Computed values

## Zr2B (R3m)
DFT-PBEsol results
density of states N(E) averaged over approximately E_F ± 0.2 eV: 0.797 states/eV per atom
polarization-averaged intraband plasma energy: 3.370 eV
intraband plasma energy for polarisation parallel to the basal plane: 3.904 eV
Drude plasma frequency for light polarized along c: 1.895 eV
directionally averaged resistivity–mean free path product: 14.53 10⁻¹⁶ Ω m²
basal-plane ρλ: 11.10 10⁻¹⁶ Ω m²

## SnTiS2Se2 (Pm), at 4 GPa
DFT-r2SCAN results
density of states N(E) averaged over approximately E_F ± 0.2 eV: 0.196 states/eV per atom

## phi-In2Ag (I4/mcm), at 2 GPa
DFT (LDA) results
density of states N(E) averaged over approximately E_F ± 0.2 eV: 0.394 states/eV per atom

## TaNb2Au3 (P4/mmm), on the lattice of TaNb2Rh3
DFT-PBEsol results
density of states N(E) averaged over approximately E_F ± 0.2 eV: 0.635 states/eV per atom
polarization-averaged intraband plasma energy: 7.101 eV
intraband plasma energy for polarisation parallel to the basal plane: 7.875 eV
Drude plasma frequency for light polarized along c: 5.219 eV
directionally averaged resistivity–mean free path product: 7.192 10⁻¹⁶ Ω m²
basal-plane ρλ: 5.628 10⁻¹⁶ Ω m²